crystal  space group  functional  mean Bader charge (Mg) [e]  mean Bader charge (Co) [e]  mean Bader charge (Si) [e]
Co3MgSi7  #167  DFT (r2SCAN)  1.67  -0.92  0.16